Simulation summary

## In4AsP2Sb (I-42m, tetragonal)
GFN1-xTB (tight binding) results
mixing enthalpy with respect to I-42m In4P3Sb and I-42m In4As3Sb: -7.730 meV atom⁻¹